{"compound": "caesium hexachlorogermanate (Cs₂GeCl₆)", "space_group": "Fm-3m", "experimental value": "density = 3.45 g/cm³ ((NH4)2PtCl6 type, single crystal)", "method": "r2SCAN+rVV10", "density [g/cm³]": 3.50, "energy above competing phases [meV/atom]": -62, "cohesive energy [eV/atom]": 3.24}
{"compound": "Co₂BaO₄", "space_group": "Cmc2₁", "method": "DFT-HSE06", "theoretical least direct gap [eV]": 2.86, "density [g/cm³]": 4.99}